Calculated properties

Compound	Space group	Case	Theory	Remark	Result
Os2Al3	I4/mmm	O at a vacancy of Os near Os on Al's site, replacing one 4e Al atom	r2SCAN	-	relaxation volume (245-site supercell) 3.1 Å³; distance from the defect atom to the nearest Al atom 1.78 Å; Bader charge of the O defect atom -1.79 e
Ge(100) 2×1 with both atoms of every dimer bearing one Br	-	etch step (*Ge)2(*GeBr)GeBr + Cl(g) → (*Ge)2GeBrCl + *GeBr• (Cl• breaking the Ge-Ge dimer bond), lateral cell area of 1.28 nm²	RPBE//r²SCAN+rVV10	r2SCAN+rVV10 missed its lab check on barriers; a barrierless path may exist; semilocal DFT tends to lower or remove radicals' barriers; without the halogen atom's spin-orbit coupling	transition-state energy (relative to the separated reactants) -0.56 eV
initial complex formed between Al(CH$_{3}$O)F$_{2}$ and CH$_{3}$OH in the gas phase before protolytic cleavage to Al(CH$_{3}$O)$_{2}$F and HF	-	singlet state	PW6B95-D3(BJ)//ωB97X-D3(BJ)	not checked against measurements	enthalpy at 298 K relative to the separated reactants -123.9 kJ/mol
cubic GaAs	-	Co$_{Ga}$, charge -1, spin 3/2, about Td symmetry, nucleus: Ga with 4 As at 2.45 to 2.46 Å, 6.92 Å from the atom with the most spin, mean of 12 alike	PBEsol on HSE06 geometries	the isotropic part lacks core polarization	isotropic ⁶⁹Ga hyperfine coupling a 1.75 MHz; axial ⁶⁹Ga hyperfine coupling b (A∥ = a + 2b) 0.11 MHz
wurtzite GaN	P63mc	interstitial F next to interstitial H, net spin 1 μB at charge +1 and 0 μB at charge 0, in a metastable form at charge 0	HSE06	the same atoms are lower as another defect; from an extrapolated curve; such values missed their lab check	relaxation energy (charge +1, from the geometry of charge 0) 1.47 eV; Huang Rhys factor (charge +1, from the geometry of charge 0) 38
m-HfO$_{2}$	-	Sc$_{Hf}$–V$_{O}$ center, charge +2, spin 1/2, on the O site with 3 Hf at a mean 2.08 Å, about C1 symmetry, nucleus: Hf with 7 O at 2.04 to 2.31 Å, 2.31 Å from the atom with the most spin	PBEsol on HSE06 geometries	-	net spin on the atom (in its Voronoi cell) -0.006 electrons
LiF	Fm$\bar{3}$m, #225	tensile loading in the [100] direction, uniaxial stress state	r2SCAN	-	lowest phonon frequency (over a small supercell's wavevectors without the translations, negative if imaginary, at 5% tensile strain) 4.97 THz; lowest phonon frequency (over a small supercell's wavevectors without the translations, negative if imaginary, at 7.5% tensile strain) 2.54 THz
gallium zinc oxide (amorphous, 1 Ga per 5 Zn)	-	O atom (bonded to 4 Zn at 1.89 to 2.04 Å), sample 4, generated by quenching, no defect introduced	HSE06 on r²SCAN geometries	such values missed their lab check; a learned potential made the glass	quadrupole coupling C_Q of ¹⁷O 2.06 MHz
Si$_{0.5}$Ge$_{0.5}$(100)-(2×1):Cl (one Cl per dimer atom)	-	etch step (*Si)2SiCl2 → the surface without it + SiCl2(g) (SiCl2 leaving; once the site has reacted with 1 HCl), at the Si that starts bonded to Cl at 2.06, Cl at 2.07, Si at 2.36 and Si at 2.38 Å, whose 2.36 Å bond breaks, whose 2.38 Å bond breaks, 1.22 nm² cell	HSE06-D3(BJ)//r²SCAN+rVV10	r2SCAN+rVV10 missed its lab check on barriers; a lower path may exist; includes the strain of a crowded layer; one random arrangement of the alloy; other bonds change too	activation barrier 2.41 eV; reverse barrier (from the adsorbed products) 0.10 eV; overall barrier (largest rise from any state to a later one, desorption included) 3.24 eV
layered hexagonal phase of Al$_{0.75}$Sc$_{0.25}$N containing calcium at 8.33% and hafnium at 8.33% of the cation sites, constrained to stay flat	-	fully relaxed, single Al$_{28}$Sc$_{12}$Hf$_{4}$Ca$_{4}$N$_{48}$ SQS	PBEsol	the same calculation in HSE06 missed its lab check	calculated band gap (counting any defect levels) 1.35 eV
ZrB$_{2}$	P6/mmm, #191	In diffusion via vacancies, substitutional on the Zr site, paired with V_Zr	optB86b-vdW on r²SCAN geometries	not checked against measurements; may not be converged with the cell's size	solute-vacancy binding energy (positive if they attract) 0.15 eV
monoclinic Ga$_{2}$O$_{3}$	-	S$_{O}$–V$_{Ga}$ center, on the 4-fold O-coordinated Ga site (mean Ga–O 1.84 Å) and the 4-fold Ga-coordinated O site (mean O–Ga 2.01 Å), magnetic moment 1 μB in the +2 charge state and 0 μB in the +1 state, metastable configuration for charges +2 and +1	DD-r²SCAN	it has rearranged away from the named sites; one charge is never the lowest (negative U); the same atoms are lower as another defect; the host also self-traps holes; from an extrapolated curve; such barriers missed their lab check, and real ones can be far lower	classical capture barrier from the configuration-coordinate curves (hole capture at charge +1) 0.31 eV
Si-Si bond of SiHF-Si on an edge of an H-terminated ten-atom silicon cluster (a (100) surface model), oxidized by H$_{2}$O$_{2}$ in the presence of HCl in water	-	one-step oxidation by 1 molar preassociated etchant with 3 added explicit waters	ωB97M-V/SMD//B3LYP-D4	this method missed its lab check	gas-phase electronic part of the Gibbs energy barrier at 25 °C 80.9 kJ/mol; continuum solvation part of the Gibbs energy barrier at 25 °C -53.5 kJ/mol; zero-point part of the Gibbs energy barrier at 25 °C -0.8 kJ/mol; thermal enthalpy part of the Gibbs energy barrier at 25 °C -0.3 kJ/mol; entropic (-TΔS) part of the Gibbs energy barrier at 25 °C 58.9 kJ/mol
α-In$_{2}$Se$_{3}$-type monolayer of Al$_{2}$SSe$_{2}$ (Se-Al-S-Al-Se from the bottom)	-	in a form that is polar, but stacked as AbBaC, on the polar form's lattice	r²SCAN+rVV10	not checked against measurements	energy relative to the polar form 7.77 meV per 5-atom cell
acid dissociation [Sr(NH$_{2}$OH)(H$_{2}$O)$_{7}$]²⁺ ⇌ [Sr(NH$_{2}$OH)(OH)(H$_{2}$O)$_{6}$]⁺ + H⁺ in water	-	ligand, in any protonation state: hydroxylamine	PBE0-D3(BJ)/SMD//B3LYP-D4 with no outer waters and a literature proton hydration energy	the same calculation in ωB97M-V/SMD missed its lab check; the method's mean absolute error on like measurements is 4.1 log units	pKa at 25 °C 14.1
amorphous Al$_{2}$O$_{3}$ surface carrying 7.2 × 10¹⁴ OH/cm²	-	band of the Al-O stretch of O bonded to two Al and Hf (one mode per cell) at the reacting site after the step O-H* + HfCl4 → O-HfCl3* + HCl, lateral cell size 1.1 nm²	rev-vdW-DF2	one small patch, and a learned potential made the glass; other bonds also changed, which the equation doesn't show; the product may have lower forms	mean length of the stretching bonds 1.848 Å
S substituting for one Si atom at a depth of 2.8 Å in Si/Ti-terminated C54-TiSi$_{2}$(131)	-	shortest axis a, longest axis c	r²SCAN+rVV10 on rescaled rev-vdW-DF2 geometries	the same calculation in rev-vdW-DF2 missed its lab check on pure metals	substitution energy (S taken from gaseous H2S minus H2, Si returned to solid Si) -0.20 eV; segregation energy (from the like site 4.6 Å deep, negative if this site is favored) 0.05 eV
amorphous Ga-Zn oxide (Ga:Zn = 2:1)	-	O atom (bonded to 3 Ga; 3.51 Å from the defect) at an O vacancy (charge +2; the missing O was bonded to 3 Ga; nearest metals Ga at 1.9 Å, Ga at 1.9 Å, Ga at 2.1 Å, Ga at 3.2 Å and Zn at 3.5 Å)	HSE06 on r²SCAN geometries	such values missed their lab check; a learned potential made the glass; includes a lasting rearrangement of the glass; the sign means little, as η is near 1	quadrupole coupling C_Q of ¹⁷O -5.05 MHz
zinc-blende CdTe	-	Ni$_{Cd}$, M$_{tot}$ = 2 μ_B at q = 0, M$_{tot}$ = 1 μ_B at q = -1	r2SCAN	such values missed their lab check	relaxation energy (charge 0, from the geometry of charge -1) 0.15 eV; Huang Rhys factor (charge 0, from the geometry of charge -1) 16; effective phonon energy (charge 0, along the 0/-1 configuration coordinate) 8 meV; relaxation energy (charge -1, from the geometry of charge 0) 0.15 eV; Huang Rhys factor (charge -1, from the geometry of charge 0) 15; effective phonon energy (charge -1, along the 0/-1 configuration coordinate) 8 meV
molybdenum interstitial in amorphous La$_{2}$Si$_{2}$O$_{7}$	-	charge state +2, E$_{F}$ at midgap, averaged over the lowest-energy site of each cell	r²SCAN+rVV10 on r²SCAN geometries	not checked against measurements; a learned potential made the glass	solution energy (against bulk Mo) 1.34 eV; solution energy (against a free Mo atom) -4.64 eV
monoclinic ZrO2	P21/c	Si on Zr's site next to Si on Zr's site, charge +1, spin 1/2, about C1 symmetry, nucleus: Si with 6 O at 1.77 to 1.90 Å, part of the defect, 5.01 Å from the atom with the most spin	r²SCAN on HSE06 geometries	the isotropic part lacks core polarization	isotropic ²⁹Si hyperfine coupling a -0.09 MHz; axial ²⁹Si hyperfine coupling b (A∥ = a + 2b) -0.23 MHz
c-Si	-	Pt$_{Si}$–Se$_{Si}$ center, lowest-energy configuration for each charge state	DD-r²SCAN	-	lowest principal value of the elastic dipole (positive if it expands the crystal) (charge +1, Fermi level at the valence band top) -6.7 eV; middle principal value of the elastic dipole (positive if it expands the crystal) (charge +1, Fermi level at the valence band top) 1.2 eV; highest principal value of the elastic dipole (positive if it expands the crystal) (charge +1, Fermi level at the valence band top) 10.3 eV
the aqueous cleavage of the Sc-N bond of Sc(OH)F(H2O)-NHSc(OH)2(H2O) (a cluster model of ScN) by OH⁻	-	3 further explicit waters, etchant at 1 mol/L, hydrolysis	PBE0-D3(BJ)/SMD//B3LYP-D4	this method missed its lab check; includes the metal's uptake of water; the metal may hold too few waters; forms with a further bridge, which can be much lower, were left out	Gibbs energy of the reactant complex relative to the separated reactants (25 °C) -74.8 kJ/mol; Gibbs energy of the transition state relative to the separated reactants (Sc-N breaks and H transfer, 25 °C) -26.2 kJ/mol; Gibbs energy of the product complex relative to the separated reactants (25 °C) -128.7 kJ/mol
added fluorine atom in amorphous TaC	-	for 50% equilibrium filling of the most stable site under ideal F$_{2}$ gas, averaged over the simulated samples	PBEsol on rescaled r²SCAN geometries	not checked against measurements; the glass itself settled at a site, which makes this unsure; a most stable site has a host atom moved to another place, and a lower one may have been missed; a site's energy may be too low, if the glass itself settled; a learned potential made the glass	log10 of the gas pressure in bar (25 °C) -122.6; log10 of the gas pressure in bar (100 °C) -96.2; log10 of the gas pressure in bar (400 °C) -49.7